orthorhombic KCaAsO4·8H2O [#38] by r²SCAN+rVV10 → average atomic basin volume of potassium from Bader analysis 19.1 Å^3, average atomic basin volume of calcium from Bader analysis 11.7 Å^3, average atomic basin volume of hydrogen from Bader analysis 1.8 Å^3, average atomic basin volume of arsenic from Bader analysis 8.3 Å^3, average atomic basin volume of oxygen from Bader analysis 17.5 Å^3
tetragonal Ba2RhPt3Ga4 [#115] by r2SCAN (remark: metallic, and in good metals electrons carry most of the heat) → bulk-to-shear modulus ratio 2.85, P-wave velocity VP 3.66 km s⁻¹, sound velocity vT (shear mode) 1.79 km s⁻¹, average elastic wave velocity vm 2.01 km s⁻¹, ΘD 218 K, glass limit of κ_lat 0.53 W/(m K)
BaNiReO6 [C2] by HSE06 → calculated band gap 2.55 eV
BeCrCm3S7 [P63] by r2SCAN → energy above the convex hull 32 meV/atom, cohesive energy of the solid 5.09 eV atom⁻¹, density 6.84 g/cm3, net magnetisation 0.00 μB per formula unit, formation energy with SOC -1.794 eV atom⁻¹
monoclinic CaBiCrO5 [#14] by r²SCAN+U → shear modulus μ 27.1 GPa, Young's modulus (Y) 70.1 GPa, Poisson coefficient 0.29, density 4.98 g/cm3, incompressibility K 54.1 GPa, universal anisotropy index (5G_V/GR + KV/KR − 6) 1.5
Ba4TiAs4 [P-43n] by r²SCAN+rVV10 → bulk-to-shear modulus ratio 2.19, P-wave velocity VP 3.71 km s⁻¹, sound velocity vT (shear mode) 1.98 km s⁻¹, average elastic wave velocity vm 2.21 km s⁻¹, ΘD 203 K, glass limit of κ_lat 0.41 W/(m K)
tetragonal Ca3GaSn12 [#123] by r2SCAN → formation energy -0.20 eV atom⁻¹
SrPdAuAl2 [P4/nmm] by r2SCAN → Drude plasma energy ħΩ_p 5.09 eV, Fermi velocity vF (rms) 6.15 ×10⁵ m/s, ρλ 12.6 ×10⁻¹⁶ Ω m², lowest plasma frequency ωp 4.18 eV, maximum plasma frequency 5.49 eV, figure of merit ρλ along the optimal transport axis 10.5 ×10⁻¹⁶ Ω m²